First-principles data

formula	symmetry	system	theory	total magnetic moment per atom [μB per atom]
PtNi5	P-6m2	+1.5% biaxial strain in the (0001) plane, other dimensions held	HSE06 hybrid DFT	0.98
GdTlS2	R-3m	-	PBEsol+U+SOC	1.74